DFT results

Task: estimate the r2SCAN meta-GGA result for CdP2O6 [C2/c].
Answer: one-dimensional rms displacement of Cd atoms at 0 K 0.039 Å, one-dimensional rms displacement of P atoms at 0 K 0.043 Å and one-dimensional rms displacement of O atoms at 0 K 0.064 Å